Calculated properties

[transition-state theory on HSE06-D3(BJ)//r2SCAN+rVV10] amorphous Si3N4 film surface with NH2 and NH site densities of 4.3 and 4.3 nm⁻², respectively, tetrakis(dimethylamido)titanium adsorbed on a full inhibitor layer of acetic acid (bound by AcOH + NH2* → C2H3O2* + NH3; 4.3 per nm²), less one molecule per cell,, surface cell area 1.16 nm² (remark: not checked against measurements; one patch of a glass that a learned potential made; the slab has a lower form; with estimated vibrations): Arrhenius activation energy of molecular desorption (250 °C) = 0.77 eV, log10 of the rate constant of molecular desorption in s⁻¹ (150 °C) = 9.7, log10 of the rate constant of molecular desorption in s⁻¹ (250 °C) = 11.5, log10 of the rate constant of molecular desorption in s⁻¹ (350 °C) = 12.6
[transition-state theory on r2SCAN+rVV10] amorphous SiO2 surface bearing 4.1 OH groups per nm², bis(ethylcyclopentadienyl)ruthenium adsorbed on a full inhibitor layer of bis(dimethylamino)dimethylsilane (bound by SiMe2(NMe2)2 + H* → SiC4H12N* + C2H7N; 2.1 per nm²), less one molecule per cell,, surface cell area 1.45 nm² (remark: not checked against measurements; one patch of a glass that a learned potential made; the reference layer relaxed to a lower form; the slab has a lower form; with estimated vibrations): Arrhenius activation energy of molecular desorption (250 °C) = 0.86 eV, log10 of the prefactor of molecular desorption in s⁻¹ (250 °C) = 18.2, log10 of the rate constant of molecular desorption in s⁻¹ (150 °C) = 7.9, log10 of the rate constant of molecular desorption in s⁻¹ (250 °C) = 9.9, log10 of the rate constant of molecular desorption in s⁻¹ (350 °C) = 11.3